Calculated properties

## Sr2In2O5 (space group C2/m)
r²SCAN results
band center of the strongest IR absorption: 261 cm-1
band strength A of the most intense IR absorption: 1496 km/mol
total infrared absorption intensity: 5873 km/mol
maximum polar-mode LO frequency ω_LO: 606 cm-1

## Y₂O₂(SO₄) (space group C2/c)
r²SCAN results
band center of the strongest IR absorption: 362 cm-1
band strength A of the most intense IR absorption: 1060 km/mol
total infrared absorption intensity: 6875 km/mol
maximum polar-mode LO frequency ω_LO: 1240 cm-1

## pyrochlore Y₂Hf₂O₇ (space group Fd3̄m)
r²SCAN results
band center of the strongest IR absorption: 305 cm-1
band strength A of the most intense IR absorption: 5900 km/mol
total infrared absorption intensity: 11571 km/mol
maximum polar-mode LO frequency ω_LO: 689 cm-1

## CH₃NH₃AsO₂·H₂O (space group P2₁)
r2SCAN+rVV10 and r2SCAN results
band center of the strongest IR absorption: 2777 cm-1
band strength A of the most intense IR absorption: 2396 km/mol
total infrared absorption intensity: 11914 km/mol
maximum polar-mode LO frequency ω_LO: 3384 cm-1